Within ωB97X-D3(BJ), the gas-phase oxidative addition Ir(acac)(CO)2 + HBr → IrH(acac)Br(CO)2 (acac: acetylacetonate) is found to have an Ir partial charge in the first reactant (Hirshfeld scheme) of 0.09 e, a r(Br-H) for the reacting bond of reactant 2 of 1.42 Å, a Br-H Mayer BO (reacting bond, reactant 2) of 0.99 and a Hirshfeld charge of the bromine atom in the second reactant of -0.10 e.
Within ωB97X-D3(BJ), the gas-phase oxidative addition Ir(CH2CHCH2)(CO)3 + CH3CH2I → Ir(CH2CHCH2)(C2H5)I(CO)3 is found to have an Ir partial charge in the first reactant (Hirshfeld scheme) of 0.07 e, a r(C-I) for the reacting bond of reactant 2 of 2.13 Å, a C-I Mayer BO (reacting bond, reactant 2) of 1.03 and a second reactant's Hirshfeld charge on the reaction-site carbon atom of -0.08 e.